First-principles data

* Ca2PdIr3Ge2P2 in C2: PET-OMat-S (machine-learned potential) (remark: without LO-TO splitting) top zone-centre optical mode 368 cm^-1
* SnSe, sheet, +1.5% biaxial strain in its plane: LDA (remark: without LO-TO splitting) top zone-centre optical mode 205 cm^-1
* GeSi5 in P-3m1, uniaxially strained by +1% along [0001]: r²SCAN (remark: without LO-TO splitting) top zone-centre optical mode 508 cm^-1
* AsGeHRb2 in P21/m: PET-MAD-S 1.6 (machine-learned potential) (remark: without LO-TO splitting) top zone-centre optical mode 1620 cm^-1
* Au3Mn in I4/mmm: PBEsol (remark: not the ground state; without LO-TO splitting) top zone-centre optical mode 170 cm^-1
* AlCuNi in P3m1: r²SCAN (remark: without LO-TO splitting) top zone-centre optical mode 374 cm^-1
* Ag3TiZr2 in P4/mmm: PBEsol (remark: without LO-TO splitting) top zone-centre optical mode 211 cm^-1
* Br5ClCs2Ge in I4mm: PET-OMat-S (machine-learned potential) (remark: without LO-TO splitting) top zone-centre optical mode 259 cm^-1
* AuBa4Bi2Cu in P4/mmm: BEEF-vdW (remark: without LO-TO splitting) top zone-centre optical mode 101 cm^-1
* Ge2NiPtSc in I-4m2: SevenNet-0 (machine-learned potential) (remark: without LO-TO splitting) top zone-centre optical mode 289 cm^-1
* As2Cu2Hf2PbSi in P-4m2: PET-OMat-S (machine-learned potential) (remark: without LO-TO splitting) top zone-centre optical mode 296 cm^-1
* HgSSe4Zn4 in I-4m2: PET-OMat-S (machine-learned potential) (remark: without LO-TO splitting) top zone-centre optical mode 279 cm^-1
* Ba2GeSiSr2 in P-4m2: PET-MAD-S 1.6 (machine-learned potential) (remark: without LO-TO splitting) top zone-centre optical mode 200 cm^-1
* RbRhSe2 in R-3m: PBEsol (remark: without LO-TO splitting) top zone-centre optical mode 235 cm^-1
* CGeSn6 in Amm2: PET-MAD-S 1.6 (machine-learned potential) (remark: without LO-TO splitting) top zone-centre optical mode 497 cm^-1
* CdHgSeTe in P4/nmm: PET-MAD-S 1.6 (machine-learned potential) (remark: without LO-TO splitting) top zone-centre optical mode 157 cm^-1